{"formula": "low-density amorphous InGaZnO4 (5.24 g/cm³)", "case": "In atom (neighbours O at 2.02, 2.16, 2.20 and 2.38 Å; nearest metal In at 3.11 Å; 2.03 Å from the defect) with the most spin in its sphere at an O vacancy (charge +1; the missing O was bonded to 3 In and 1 Zn; nearest metals In at 1.6 Å, In at 2.0 Å, In at 2.8 Å, Zn at 2.8 Å and Zn at 3.3 Å)", "xc": "DFT-r2SCAN", "remark": "a learned potential made the glass; this form is never the stable one in HSE06", "s contribution to the local spin moment in the PAW sphere [electrons]": 0.062, "n_p↑ − n_p↓ within the atomic PAW sphere [electrons]": 0.059, "d-orbital spin population in the atom's PAW sphere [electrons]": 0.008}